Formula  Symmetry  Case  Theory  Remark  Result
Cd3BeSe4  P-43m  Sn on Se's site  r2SCAN+rVV10, against HSE06's band edges  -  donor level below the CBM 1.17 eV; energy of the defect's acceptor level (E_VBM = 0) 1.76 eV; depth of the defect's deepest level from the nearer band edge 0.96 eV
V3C2  Cmcm  -  r²SCAN  -  shear modulus G 173 GPa; Young's modulus E 432 GPa
(1 1 2)-oriented Pd4Ba3P4 surface  Pmmm  -  RPBE  -  adsorption energy of atomic hydrogen at the GGA-RPBE level -0.29 eV
Bi12Ta3WO28  P1  -  r²SCAN  -  maximum on-site magnetic moment 0.34 μB; saturation magnetisation μ_0M_s 0.00 T; ferromagnetic stabilization energy relative to the lowest competing magnetic order -2 meV per magnetic atom
PbRh31Mg32Si32  Cm  -  GGA-PBEsol  -  mass per unit volume 5.72 g/cm^3; energy relative to competing phases 17 meV per atom; DOS at the Fermi level 0.36 per eV per atom
Ge2Te3  P-31m  -  r2SCAN+D4  -  layer exfoliation energy 18.5 meV/Å²
Mn3CaLi24Cl32  I4/mmm  -  r2SCAN+U  the magnetic order is undecided  magnetization M 0.08 μ_B/atom
(1 1 -2)-oriented Ni7Re3 surface  C2/m  -  r²SCAN  on (11−2), next to Re  transition-state energy ETS for dissociative adsorption of H2 (r²SCAN) -0.51 eV
Ba4CoNbO8  Cmmm  -  r²SCAN  -  flatness of the equilibrium crystal habit 1.42; area fraction of the dominant facet family in the Wulff shape 37 %; average surface energy of the equilibrium crystal shape 0.68 J/m²; E_f of a 5 nm nanoparticle -2.684 eV per atom; sphericity of the equilibrium crystal shape 0.88
Ga8CrV7O24  P-3m1  -  r2SCAN+U  -  mass per unit volume 5.42 g/cm^3; energy relative to competing phases 60 meV per atom
(1 1 1)-oriented NiMgHo surface  Cmcm  spin-restricted  r²SCAN  -  work function 3.60 eV
(10-12)-oriented VScB4 surface  P6/mmm  slab: large  BEEF-vdW, on RPBE's structures  -  O adsorption energy (BEEF-vdW) -2.52 eV
ZnNi4Ca  P-6m2  -  r2SCAN+rVV10  -  magnetization M 0.19 μ_B/atom
ordered MgTe0.75Se0.25  I-42m  -  r2SCAN+rVV10  -  magnetization M 0.00 μ_B/atom
Cu4Sc2CaSi4  Immm  -  r²SCAN  -  bulk elastic modulus 112 GPa
ordered Mg0.5Zn0.5O  P3m1  -  derived from HSE06, and from the study of self-trapping (r2SCAN, with the carrier's self-interaction removed), with any spin-orbit correction  -  theoretical energy gap, corrected for any spin-orbit coupling, minus the depth of the self-trapped hole (STH) state measured from the VBM 2.84 eV